DFT results

## YScN2 (space group P4/mmm), (001) slab, top layer YN, then ScN and, on the other side, top layer ScN, then YN
r²SCAN results
mean E_surf: 1.19 J m-2
average tensile surface stress (τ11 + τ22)/2: 2.7 N/m

## ScTiN2 (space group R-3m), (10-11) slab, top layer Sc, then N and, on the other side, top layer N, then Ti
r²SCAN results
mean E_surf: 2.68 J m-2
average tensile surface stress (τ11 + τ22)/2: 0.2 N/m

## Y10In3Sn3 (space group P-62m), (0001) surface, ending in Y3Sn3 over 2 Y and, on the other side, ending in 2 Y over Y3In3
r²SCAN results
mean E_surf: 1.03 J m-2
average tensile surface stress (τ11 + τ22)/2: 0.1 N/m

## Mg2CoIr5B2 (space group P4/mbm), (001) slab, top layer Mg2CoB2, then 5 Ir and, on the other side, top layer 5 Ir, then Mg2CoB2
r²SCAN results
mean E_surf: 2.72 J m-2
average tensile surface stress (τ11 + τ22)/2: 1.9 N/m

## LuCuS2 (space group P3m1), (20-21) slab, top layer S, then Lu and, on the other side, top layer S, then Cu
r²SCAN results
mean E_surf: 0.65 J m-2
average tensile surface stress (τ11 + τ22)/2: 0.2 N/m

## spinel CuCr2S4, (110) slab, top layer S, then Cr and, on the other side, top layer CuCrS2, then S
r²SCAN results
mean E_surf: 0.99 J m-2
average tensile surface stress (τ11 + τ22)/2: 0.6 N/m

## BaPdSn3 (space group I4mm), (001) slab, top layer a half-occupied layer of Ba, then Sn and, on the other side, top layer a half-occupied layer of Ba, then Pd
r²SCAN results
mean E_surf: 0.79 J m-2
average tensile surface stress (τ11 + τ22)/2: 0.0 N/m

## Y3Sc3NiTe2 (space group P-62m), (11-20) surface, ending in Sc over 2 Y and NiTe2 and, on the other side, ending in Y over 2 Sc
r²SCAN results
mean E_surf: 0.96 J m-2
average tensile surface stress (τ11 + τ22)/2: 0.3 N/m

## Ca2Ir2InSn3 (space group Cm), (001) slab, top layer Sn, then CaIr and In and, on the other side, top layer Sn, then CaIr and Sn
r²SCAN results
mean E_surf: 0.97 J m-2
average tensile surface stress (τ11 + τ22)/2: 0.8 N/m

## FeNiP (space group P-62m), (0001) surface, ending in Fe3P over Ni3P2 and, on the other side, ending in Ni3P2 over Fe3P
r²SCAN results
mean E_surf: 1.69 J m-2
average tensile surface stress (τ11 + τ22)/2: 1.0 N/m

## SrPdPt (space group Imma), (101) slab, top layer Pt, then Sr and, on the other side, top layer Sr, then Pd2Pt
r²SCAN results
mean E_surf: 1.20 J m-2
average tensile surface stress (τ11 + τ22)/2: 2.5 N/m

## antiperovskite Yb3SnO (space group Pm-3m), (100) slab, top layer YbSn, then Yb2O and, on the other side, top layer Yb2O, then YbSn
r²SCAN results
mean E_surf: 1.08 J m-2
average tensile surface stress (τ11 + τ22)/2: 0.6 N/m

## Mg7NiO8 (space group P4/mmm), (201) slab, top layer Mg2O2, then Mg2O2 and MgNiO2 and, on the other side, top layer Mg2O2, then MgNiO2
r2SCAN+U results
mean E_surf: 1.48 J m-2
offset of occupied surface levels above the VB edge: 0.52 eV
depth of empty surface states below the conduction band minimum: 0.48 eV
average tensile surface stress (τ11 + τ22)/2: 2.2 N/m

## SrMnCuGe2 (space group I-4m2), (001) slab, top layer Sr, then Ge and, on the other side, top layer Ge, then MnCu
r²SCAN results
mean E_surf: 1.10 J m-2
average tensile surface stress (τ11 + τ22)/2: 0.4 N/m

## CuSn2As3 (space group Cc), (001) slab, top layer As, then 2 As and, on the other side, top layer Cu, then 2 Sn
r2SCAN+rVV10 results
mean E_surf: 0.79 J m-2
average tensile surface stress (τ11 + τ22)/2: 0.6 N/m

## Ba7Pd(BO3)6 (space group R-3), (10-11) slab, top layer B, then O and, on the other side, top layer Ba, then 2 O
r²SCAN results
mean E_surf: 0.76 J m-2
offset of occupied surface levels above the VB edge: 0.45 eV
depth of empty surface states below the conduction band minimum: 0.21 eV
average tensile surface stress (τ11 + τ22)/2: 0.5 N/m